a ferroelectric o-phase (Pca21) Hf0.5Zr0.5O2 (001) layer between two grounded Ti-terminated TiN (111) contacts (8 cation planes thick, ordered alloy, rock-salt TiN strained to fit the film, abrupt single-domain model, polarization counted from cubic fluorite, with Nb in place of the metal of the electrode's first plane at its top interface, at the bottom electrode) was studied in RPBE on r²SCAN+rVV10 geometries (remark: the same calculation in r2SCAN+rVV10 missed its lab check; includes any change in the interface's bonding), where its change in electron Schottky barrier height on polarization reversal (P away from minus toward the electrode) equals 0.55 eV.